Simulation summary

r2SCAN predicts that a (110)-cut slab of RhCo (slab thickness ca. 9 Å, Miller indices {100} referred to the underlying cubic lattice) has a magnetization M of 1.55 μ_B/atom.
r2SCAN predicts that BaSrAl4S4Se4 in C222 (remark: doubtful) has an effective mass of electrons of 0.69 m_e.
HSE06 predicts that the (11-20) surface of ScZrSnC in P63mc (8.3 Å film) (remark: doubtful: it includes the strain energy of another functional's geometry) has a γ_surf of 1.94 J/m².
r2SCAN+rVV10 gives AlNbO4 in C2/c a calculated smallest valence-to-conduction band gap at the same k-point of 3.292 eV.
PBEsol+DMFT predicts that a (010)-cut slab of HfCo6Zn5 (thickness ≈ 12 Å, indexed as {110} in the underlying cubic cell, Hg substituted for the outermost Zn) has a calculated Eg of 0.00 eV.
r2SCAN gives Ta3Se12I in P4/mnc a bulk elastic modulus of 19 GPa.
HSE06 gives MgVGe in P4/nmm (remark: doubtful: it includes the strain energy of another functional's geometry) a formation energy of -0.31 eV/atom.
r2SCAN gives BaSrMn2F12 in R-3m a bulk elastic modulus of 63 GPa.
r2SCAN+D3(BJ) predicts that HfZr5S2Se10 in P1 (remark: doubtful) has an effective mass of electrons of 0.54 m_e.
r2SCAN gives a neutral platinum-on-iridium antisite defect in Zr2IrPt3Si4 in P-4m2 (40-site supercell, all Δμ = 0 relative to the elemental phases) a defect formation energy of 0.50 eV.
PBEsol predicts that a copper atom occupying a platinum lattice site (site 2 of 4) in Zr2NbPt9 in P4/mmm (1-in-18 replacement) (remark: doubtful: the average over energy may be far from the value at the Fermi level itself, and can even change the other way) has a density of states within about 0.4 eV of the Fermi energy of 0.799 states/eV per atom.
SevenNet-l3i5+D3(BJ) (machine-learned potential) predicts that Cs2Sr2PAs in P4mm has a C44 of 1.20 GPa and a Poisson's ratio νH in the Hill approximation of 0.367.
r2SCAN gives SrPb2C3O9 in C2 an average bond length from Pb to its 6 closest atoms of 2.607 Å and an average bond length from Sr to its 6 closest atoms of 2.495 Å.
AK13 predicts that a substitutional cobalt atom (site 1 of 2) in 2H graphite (C) (Co doping level: 2.08%) (remark: doubtful: the moment doesn't fit the electron count, so bands are partly filled on this k-mesh) has a total spin magnetic moment of the cell of 0.778 Bohr magnetons and a maximum site-projected spin moment of 0.157 Bohr magnetons.
HSE06 predicts that the (001) surface of SnS in P212121 (8.3 Å film) has an electron affinity χ of 3.51 eV. When SnS (Pnma) is measured, the electron affinity is 3.65 eV (single crystal, 300 K, XPS and IPES).
HSE06 predicts that a titanium atom occupying a niobium lattice site in HfNbCS in P-6m2 (1-in-8 replacement) has a density of states within about 0.4 eV of the Fermi energy of 0.275 states/eV per atom.